diamond cubic Si (Fd-3m), substitutional antimony complexed with substitutional gold, charge +1, spin 1/2, about Cs symmetry, nucleus: Si with 4 Si at 2.35 to 2.37 Å, 6.07 Å from the atom with the most spin, mean of 2 alike
functional: r²SCAN on HSE06 geometries
remark: the ground state is unsure; the isotropic part lacks core polarization
isotropic ²⁹Si hyperfine coupling a: -18.3 MHz
axial ²⁹Si hyperfine coupling b (A∥ = a + 2b): -4.42 MHz

sapphire (Al<sub>2</sub>O<sub>3</sub>), magnesium dopant on an aluminum site complexed with a carbon dopant on an oxygen site, charge state +1
functional: DFT-r2SCAN
remark: such values missed their lab check, which had only other elements
initial-state Al 2p binding-energy shift from the perfect crystal (one atom 2.1 Å from the defect's centre): 0.24 eV
initial-state Al 2p binding-energy shift from the perfect crystal (one atom 2.3 Å from the defect's centre): -0.05 eV
initial-state Al 2p binding-energy shift from the perfect crystal (one atom 2.8 Å from the defect's centre): 0.59 eV
initial-state Al 2p binding-energy shift from the perfect crystal (one atom 3.2 Å from the defect's centre): 0.62 eV
initial-state Al 2p binding-energy shift from the perfect crystal (one atom 4.8 Å from the defect's centre): 0.63 eV

amorphous 2:3:1 indium-gallium-zinc oxide, O atom (bonded to 4 Ga; 2.53 Å from the defect) at an O vacancy holding one H (charge -1; as H on metal; the missing O was bonded to 1 In, 2 Ga and 1 Zn; nearest metals In at 1.6 Å, Ga at 2.0 Å, Ga at 2.1 Å, Zn at 2.7 Å and Ga at 3.5 Å)
functional: DFT-r2SCAN
remark: such values missed their lab check; a learned potential made the glass; it may ionize in a larger cell; metals trap two of the electrons, and in HSE06 such forms are almost never as stable as charge +1
quadrupole coupling C_Q of ¹⁷O: 3.90 MHz
field-gradient asymmetry η: 0.49

a-GaZnO (Ga:Zn = 1:1), Ga atom (bonded to 4 O; 2.93 Å from the defect) at an O vacancy (charge 0; the missing O was bonded to 2 Ga and 1 Zn; nearest metals Ga at 1.7 Å, Zn at 1.9 Å, Ga at 2.9 Å, Ga at 3.0 Å and Ga at 3.6 Å)
functional: HSE06 on r²SCAN geometries
remark: such values missed their lab check; a learned potential made the glass; includes a lasting rearrangement of the glass
quadrupole coupling C_Q of ⁷¹Ga: 16.7 MHz

the second intermediate in the aqueous cleavage of the Si-O bond of SiF3-OGa(OH)2(H2O) (a cluster model of a silicate of Ga) by F⁻, 3 further explicit waters, etchant at 1 mol/L, associative path; at this point: adduct
functional: B3LYP-D4/C-PCM
Si-O distance (bond to the leaving group): 1.689 Å

RuOF<sub>4</sub> adsorbed on O-precovered Ru(0001) with 9.8 O atoms per nm², surface cell area 1.02 nm²
functional: rev-vdW-DF2
remark: this method missed its lab check on clean surfaces; the layer rearranges into a higher form than its reference, and a lower one may exist
adsorption energy (negative if bound): -1.91 eV
change in adsorption energy from the clean surface (positive if weaker): 2.70 eV

ferroelectric orthorhombic HfO<sub>2</sub>, titanium dopant on a hafnium site complexed with a fluorine dopant on an oxygen site, charge -1, spin 1, on the O site with 3 Hf at a mean 2.10 Å, about C1 symmetry, nucleus: Hf with 7 O at 2.06 to 2.23 Å, 3.32 Å from the atom with the most spin
functional: DD-PBE0 on HSE06 geometries
remark: hardly checked against measurements for such a metal; the electron may be partly the host's own; the isotropic part lacks core polarization
isotropic ¹⁷⁷Hf hyperfine coupling a: 3.56 MHz
axial ¹⁷⁷Hf hyperfine coupling b (A∥ = a + 2b): -0.15 MHz

a-GaZnO (Ga:Zn = 5:1), Ga atom (bonded to 4 O; 2.02 Å from the defect) at an O vacancy (charge +2; the missing O was bonded to 3 Ga; nearest metals Ga at 1.5 Å, Ga at 2.0 Å, Ga at 2.8 Å, Ga at 3.0 Å and Ga at 3.4 Å)
functional: LAK on r²SCAN geometries
remark: such values missed their lab check; a learned potential made the glass
quadrupole coupling C_Q of ⁷¹Ga: 24.2 MHz

TiSi (Pnma), Cd dissolved, rich limits from the elemental reference phases or the onset of spontaneous vacancy formation, neglecting secondary compound phases
functional: RPBE on r²SCAN geometries
remark: not checked against measurements
equilibrium activation energy of diffusion as an interstitial, from its most stable site (Ti-rich): 6.61 eV
equilibrium activation energy of diffusion as an interstitial, from its most stable site (Si-rich): 5.50 eV

vacancy-compensated Y-doped Pca2₁ HfO<sub>2</sub>, Y on 12.5% of cation sites and vacancies on 3.12% of O sites, (001) film, -2% biaxial strain, one Hf<sub>28</sub>Y<sub>4</sub>O<sub>62</sub> SQS
functional: r²SCAN+rVV10
effective coordination number of Y: 6.8
mean bond length of Y: 2.268 Å
effective coordination number of Hf: 6.6
mean bond length of Hf: 2.110 Å
effective coordination number of O: 3.4
mean bond length of O: 2.123 Å

amorphous 5:1:6 indium-gallium-zinc oxide, O atom (bonded to 1 In, 1 Ga and 2 Zn; 3.76 Å from the defect) at interstitial H (charge -1; as a hydroxyl; nearest metals Zn at 2.3 Å, In at 2.5 Å, Ga at 2.8 Å, In at 3.0 Å and Zn at 3.2 Å)
functional: DFT-r2SCAN
remark: such values missed their lab check; a learned potential made the glass; it may ionize in a larger cell; metals trap two of the electrons, and in HSE06 such forms are almost never as stable as charge +1; includes a lasting rearrangement of the glass; the sign means little, as η is near 1
quadrupole coupling C_Q of ¹⁷O: 2.04 MHz
field-gradient asymmetry η: 0.98

interstitial H near the HfO<sub>2</sub>–InAs(001) interface (In-terminated InAs), 0.8 Å into the amorphous HfO2 from interface 1, the upper cation-terminated (001) face of InAs against HfO2, bonded to 1 O at charge +1, bonded to 1 Hf + 1 In at charge -1
functional: TASK
remark: one site in one model; one charge is only metastable; the same calculation in HSE06 missed its lab check
transition level above valence band of InAs (+1/-1): 1.28 eV

a-HfO<sub>2</sub> on a-SiO<sub>2</sub>, O atom (bonded to 3 Hf at 2.01 to 2.14 Å; 2.9 Å from the defect's centre; 2.4 Å into the amorphous HfO2 from the interface) at an O vacancy with added 2 H (charge 0; 0.6 Å into the amorphous HfO2 from the interface) in a stack
functional: DFT-HSE06
remark: one small model of the interface; includes a wider rearrangement of the stack
intrinsic-atomic-orbital (IAO) charge of O (ground state): -0.77 e

hydroxylated bixbyite In2O3(111), with 3.4 bridging OH per nm², reaction O-H* + O-ZnEt* → (O)2Zn* + C2H6 (later ligand exchange; following O-H* + ZnEt2 → O-ZnEt* + C2H6; the grafted Zn is bonded to one O and one OH of the surface), 1.78 nm² cell
functional: transition-state theory on RPBE//r²SCAN+rVV10
remark: r2SCAN+rVV10 missed its lab check on barriers; may be largely strain
log10 of the rate constant of crossing the barrier in s⁻¹ (100 °C): -9.6
log10 of the rate constant of crossing the barrier in s⁻¹ (200 °C): -4.9
log10 of the rate constant of crossing the barrier in s⁻¹ (300 °C): -1.9
log10 of the rate constant of crossing the barrier in s⁻¹ (400 °C): 0.2

CH<sub>3</sub>O* dissociation to HCHO* + H* at the (100) surface of rhodium
functional: optB88-vdW//rev-vdW-DF2
remark: the same calculation in rev-vdW-DF2 missed its lab check
activation barrier from the adsorbed reactant: 0.60 eV

2H-AlN, sulfur dopant on a nitrogen site, charge 0, spin 1/2, about Cs symmetry, nucleus: Al with 4 N at 1.86 to 1.90 Å, 4.99 Å from the atom with the most spin, mean of 2 alike
functional: PBEsol on HSE06 geometries
remark: the isotropic part lacks core polarization
isotropic ²⁷Al hyperfine coupling a: 46.1 MHz
axial ²⁷Al hyperfine coupling b (A∥ = a + 2b): 1.11 MHz

missing oxygen atom with 2 added hydrogen atoms near the GaN(0001)/Al<sub>2</sub>O<sub>3</sub> interface, 1.1 Å deep in a-Al<sub>2</sub>O<sub>3</sub> on Ga-face GaN (0001), interface 1
functional: HISS
remark: one site in one model; shallow levels aren't counted; the passivant doesn't stay bonded at the defect; includes a wider rearrangement of the stack
stable charge with the Fermi level at the VBM of GaN: 4 e
stable charge with the Fermi level at the CBM of GaN: 0.00 e

zircon-type ZrSiO<sub>4</sub>, gold interstitial defect, at the lowest point of the migration energy curve
functional: DFT-r2SCAN
remark: not checked against measurements
relaxation volume (charge +1, Fermi level at the valence band top): 14.4 Å³
relaxation volume (charge +1, Fermi level at the conduction band bottom): 18.8 Å³

hafnium at the Σ11 (332)[1-10] symmetric tilt boundary of body-centered cubic Mo, areal solute density 1/0.93 nm⁻²
functional: DFT-PBEsol
remark: the same calculation in r2SCAN missed its lab check
segregation energy from a substitutional site in bulk Mo (negative if bound) (most stable site): -0.57 eV

beta-Ga<sub>2</sub>O<sub>3</sub>, hydrogen interstitial defect complexed with a hafnium dopant on a gallium site, charge 0, on the Ga site with 6 O at 1.94 to 2.07 Å, atom: O with 3 Ga at 1.87 to 1.88 Å, 2.3 Å from the defect
functional: r²SCAN ΔSCF
remark: such values missed their lab check
core-level O 1s binding-energy shift (relative to the same site in the perfect crystal): -0.47 eV
core-level O 1s binding-energy shift (relative to the mean over O's sites in the perfect crystal): -0.35 eV
initial-state part of the O 1s shift (relative to the same site in the perfect crystal): -0.32 eV
final-state (screening) part of the O 1s shift (relative to the same site in the perfect crystal): -0.15 eV

amorphous 1:3:2 indium-gallium-zinc oxide, Ga atom (bonded to 4 O; 3.41 Å from the defect) at an O vacancy (charge +2; the missing O was bonded to 1 In, 2 Ga and 1 Zn; nearest metals In at 2.1 Å, Zn at 2.3 Å, Ga at 2.4 Å, Ga at 2.4 Å and In at 2.8 Å)
functional: DFT-r2SCAN
remark: not checked against measurements; a learned potential made the glass; without the cell's charged background, about 0.2 eV higher per unit of positive charge; with the core hole its sign may differ
initial-state Ga 1s binding-energy shift (relative to its element's mean in the defect-free film): -0.11 eV
initial-state Ga 1s binding-energy shift (relative to the same atom without the defect): 0.18 eV

rocksalt MgO, nitrogen dopant on an oxygen site, spin state with total moment 0 μB for defect charge +3 and 1 μB for defect charge +2
functional: DFT-r2SCAN
remark: it has rearranged away from the named sites; the spin is unsure; one charge is never the lowest (negative U); one charge would lose its carrier to a band; this method missed its lab check
transition level above valence band (+3/+2): -0.57 eV
transition level below conduction band (+3/+2): 6.26 eV

BP/WSSe bilayer with BP on top and WSSe ordered Se-W-S from the bottom, in AbA Ba stacking, anion positions in capital letters, lowest plane first, strained to remove the lattice mismatch
functional: r²SCAN+rVV10
remark: not checked against measurements
valence band maximum relative to the vacuum above (at K): -5.366 eV
share of the valence band maximum on layer 1 from the bottom: 1 %
share of the valence band maximum on layer 2 from the bottom: 99 %
conduction band minimum relative to the vacuum above (at K): -4.213 eV
share of the conduction band minimum on layer 1 from the bottom: 5 %
share of the conduction band minimum on layer 2 from the bottom: 95 %

a single Pb adatom on monolayer 1T-SnS2
functional: HSE06//r²SCAN+rVV10
remark: the same calculation in r2SCAN+rVV10 missed its lab check on barriers; may depend on the cell and k-mesh
hopping diffusion barrier in the easiest direction: 0.543 eV

otherwise H-terminated 4H-SiC(11-20), reaction F* + H* → HF(g) (recombinative desorption) at two bonded surface atoms (Si-F and C-H), 1.07 nm² supercell
functional: r²SCAN+rVV10
remark: so low a frequency is only rough
lower bound on the transition state's imaginary frequency: 52 cm-1

wurtzite BeO, oxygen vacancy, M<sub>tot</sub> = 1 μ_B at q = -3, M<sub>tot</sub> = 0 μ_B at q = -4, metastable state at q = -3
functional: DFT-HSE06
remark: one charge is never the lowest (negative U); the same atoms are lower as another defect; an unsure charge correction; such values missed their lab check
relaxation energy (charge -3, from the geometry of charge -4): 1.91 eV
relaxation energy (charge -4, from the geometry of charge -3): 1.38 eV

rutile (TiO<sub>2</sub>), rhodium dopant on a titanium site, charge 0, spin 1/2, about C2h symmetry, nucleus: O with 3 Ti at 1.94 to 1.98 Å, 4.08 Å from the atom with the most spin, mean of 4 alike, the lower in isotropic coupling's size of 2 such
functional: DD-PBE0 on HSE06 geometries
isotropic ¹⁷O hyperfine coupling a: -0.48 MHz
axial ¹⁷O hyperfine coupling b (A∥ = a + 2b): -0.70 MHz
quadrupole coupling eQVzz/h of ¹⁷O: 1.45 MHz
net spin on the atom (in its Voronoi cell): 0.003 electrons

[Cu(C<sub>10</sub>H<sub>13</sub>N<sub>2</sub>O<sub>8</sub>)]- in aqueous media, distorted octahedral, doublet, ligand bound by 2 amine N and 4 carboxyl O, protonated at carboxyl O; ligand, in any protonation state: ethylenediaminetetraacetate
functional: ωB97M-V/SMD//B3LYP-D4 with no outer waters
lowest Wiberg bond order from Cu to the ligand's carboxyl O: 0.04
highest Wiberg bond order from Cu to the ligand's carboxyl O: 0.20
lowest Wiberg bond order from Cu to the ligand's amine N: 0.18
highest Wiberg bond order from Cu to the ligand's amine N: 0.22

a-LaAlO<sub>3</sub>, one Kr atom, at one cell's bottleneck, in a ring of 5 Al and 5 O atoms, centred 1.62 Å from the nearest atom of the undisturbed glass, closest contact Kr to O 2.56 Å
functional: PBE0-D3(BJ) on r²SCAN+rVV10 geometries
remark: not checked against measurements; a learned potential made the glass; bonds of the glass change; a lower path may be missing; the energy may include a settling of the glass
barrier to diffusion (highest point of the easiest path through the glass, relative to the lowest site): 3.61 eV

a-InGaO (In:Ga = 1:1), O atom (bonded to 3 In at 2.02 to 2.22 Å), non-defective cell, melt-quench realization 5
functional: LAK on r²SCAN geometries
remark: such values missed their lab check; a learned potential made the glass
quadrupole coupling C_Q of ¹⁷O: 3.03 MHz

gas-phase reaction CH3CH2N(CH3)CH3 → HN(CH3)2 + C2H4
functional: ωB97M(2)//PBE0-D3(BJ)
remark: the same calculation in ωB97M-V missed its lab check on main-group barriers
activation enthalpy at 298 K (one step): 269.3 kJ/mol

wz-AlN with O impurities on 6.25% of anion lattice sites, compensated by vacancies on 2.08% of cation lattice sites, (0001) film at +3% biaxial strain, Al47N45O3 cell, uniform polarization reversal through the layered hexagonal structure
functional: DFT (LDA)
remark: the same calculation in r2SCAN+rVV10 missed its lab check; real films switch at far lower fields
intrinsic coercive field from the path's steepest slope (forward): 20.7 MV/cm
intrinsic coercive field from the path's steepest slope (backward): 20.7 MV/cm